DFT results

amorphous Si₃N₄ with 4.3×10¹⁴ cm⁻² NH₂ and 4.3×10¹⁴ cm⁻² NH, reaction [C2H3O2]* + Mo(cht)(CO)3 → [C2H3O2]Mo(cht)(CO)2* + CO (Mo(cht)(CO)3 = tricarbonyl(cycloheptatriene)molybdenum) at a full inhibitor layer of acetic acid (bound by AcOH + NH2* → C2H3O2* + NH3; 4.3 per nm²), slab cell with a surface area of 1.16 nm² by ωB97M-V//r²SCAN+rVV10 (remark: not checked against measurements; its edge-sharing tetrahedra may be unusually reactive; one patch of a glass that a learned potential made; the slab has a lower form) → reaction energy (from the separated reactants to the adsorbed products) 0.27 eV, reaction energy (from the separated reactants to the separated products) 0.48 eV
the gas-phase dissociative ionization e⁻ + SiHF2 → SiHF⁺ + F + 2 e⁻ by B2GP-PLYP-D3(BJ)//ωB97X-D3(BJ) (remark: not checked against measurements) → thermochemical threshold energy at 0 K 14.57 eV
amorphous In-Ga-Zn oxide (In:Ga:Zn = 1:1:4), O atom (of a hydroxyl; neighbours Ga at 1.89 Å (which has 4 O), Zn at 2.05 Å (3 O), Zn at 2.26 Å (5 O); H at 0.976 Å; 0.98 Å from the defect) at interstitial H (charge -1; as a hydroxyl; nearest metals Zn at 2.4 Å, Zn at 2.5 Å, Ga at 2.5 Å, Ga at 2.8 Å and In at 3.2 Å) by r²SCAN (remark: such values missed their lab check; a learned potential made the glass; it may ionize in a larger cell; metals trap two of the electrons, and in HSE06 such forms are almost never as stable as charge +1; includes a lasting rearrangement of the glass) → quadrupole coupling C_Q of ¹⁷O -5.26 MHz, field-gradient asymmetry η 0.45
reaction Ir(cod)(Cp)* + O* → Ir(cyclo[CCH2CH2CHCHCH2CH2CH])(Cp)* + OH* on Ir(111), cod: 1,5-cyclooctadiene by rev-vdW-DF2 (remark: this method missed its lab check; a lower path, on which other bonds change too, may exist) → activation barrier from the separately adsorbed reactants 0.73 eV
bare Co(0001) surface, ordered monolayer of the carboxylic acid C7H6O2 (R-COOH → RCOO* + ½ H2, R = phenyl), 3.17 × 10¹⁴ molecules/cm², 1 per cell by rev-vdW-DF2 (remark: this kind of calculation missed its lab check; such tilts were far too large) → tilt of the tails from the surface normal 8 degrees
fluorite-type CoSi₂ [Fm3̄m], Ta substituting for Co (Ta(Co)) by GGA-PBEsol (remark: not checked against measurements) → lowest principal value of the elastic dipole (positive if it expands the crystal) 3.6 eV, middle principal value of the elastic dipole (positive if it expands the crystal) 21.0 eV, highest principal value of the elastic dipole (positive if it expands the crystal) 21.0 eV
Al- and W-codoped o-Hf₀.₅Zr₀.₅O₂ (Pca2₁), Al at 6.25% and W at 3.12% of the cation sublattice, mechanically free, single Zr₁₅Hf₁₄Al₂WO₆₄ SQS, monodomain, long axis as 1, polarization as 3, sign of P taken from the fluorite reference by r²SCAN (remark: not checked against measurements) → piezoelectric constant e33 -2.01 C/m², piezoelectric constant e31 -3.08 C/m², piezoelectric constant e32 -1.92 C/m², piezoelectric constant e15 -0.55 C/m², piezoelectric constant e24 0.76 C/m²
alpha-quartz SiO2 [P3221], Mg on Si's site next to Mg on Si's site, charge -2, atom: O with 1 O at 1.50 Å and 2 Mg at 1.99 to 2.03 Å, 1.7 Å from the defect by r²SCAN ΔSCF (remark: such values missed their lab check) → initial-state part of the O 1s shift (relative to the perfect crystal) -1.19 eV
isolated Ar⁰–Cd⁰ atom pair, lowest state identified, spin-unrestricted SCF by scalar-relativistic r²SCAN (remark: the basis may hold a barely bound electron too tightly) → expectation value of S² (0.45 Å apart) 1.00
isolated O⁰–Sb⁰ atom pair, lowest state identified, spin-unrestricted SCF by scalar-relativistic PBE0 (remark: unlike r2SCAN's) → net number of unpaired spins (0.4 Å apart) 1, net number of unpaired spins (1 Å apart) 1
gaseous BCl(NEtMe), name: chloro(ethylmethylamido)boron by PBE0-D3(BJ)//ωB97X-D3(BJ) (remark: not checked against measurements) → vertical ionization energy 7.86 eV, adiabatic ionization energy 6.33 eV, vertical electron affinity -0.04 eV, adiabatic electron affinity 0.38 eV, anion vertical detachment energy 0.99 eV
arsenic atom replacing selenium in a free-standing 1T-ZrSe₂ monolayer by dielectric-dependent range-separated hybrid r²SCAN (remark: a shallow level, mostly set by the cell's size; depends on the cell's size; one charge is never the lowest in HSE06 (negative U); such values missed their lab check) → transition level above valence band (0/-1) 0.54 eV, transition level below conduction band (0/-1) 1.28 eV, transition level relative to the vacuum level (0/-1) -5.96 eV
one Ca atom on suspended single-layer 1H-WS₂ with two adjacent S2 double vacancies, each an empty column, adsorbed state, relaxed by r²SCAN+rVV10 (remark: this method missed its lab check) → distance from the sheet's mid-plane 2.54 Å
bare ruthenium(0001) versus amorphous HfO₂, OH coverage 6.7 nm⁻², initial uptake of (cyclopentadienyl)tris(dimethylamido)hafnium after the inhibitor acetylacetone (enol) (100 Pa; a layer with a one-molecule gap in each cell wherever it stays), precursor gas at 10 Pa by transition-state theory on r²SCAN+rVV10 (no better than guessing on published processes) (remark: this method missed its lab check on sticking probabilities; first steps on ideal surfaces, not a film's selectivity; one patch of a glass that a learned potential made; this approach missed its lab check on selectivity; uptake on HfO2 is rough) → log10 of the uptake rate on Ru(0001) over that on HfO2 (150 °C) 18.8, log10 of the uptake rate on Ru(0001) over that on HfO2 (250 °C) 15.7, log10 of the uptake rate on Ru(0001) over that on HfO2 (350 °C) 12.9
bare amorphous InGaZnO4, F atom (bonded to Si) of intact adsorbed SiF4, coverage 0.86 per nm² by HSE06 ΔSCF on r²SCAN+rVV10 geometries (remark: not checked against measurements; one small patch, and a learned potential made the glass) → core-level F 1s binding-energy shift (relative to F bonded to Si in gaseous SiF4) -3.63 eV
antipolar Pbca HfO₂ co-doped with 6.25% Gd and 6.25% Sc on the cation sublattice and charge-compensated by 3.12% vacancies on the O sublattice, σ = 0, single SQS configuration, Hf₂₈Gd₂Sc₂O₆₂ by r²SCAN+rVV10 → volume per cation site 33.48 Å³